{"compound": "cyclo[C(O)CCH₂CHCHCCHCH]* → cyclo[C(O)CCHCHCHCCHCH]* + H* on Rh(100)", "method": "rev-vdW-DF2", "remark": "this method missed its lab check", "Ea from the adsorbed reactant [eV]": 0.79}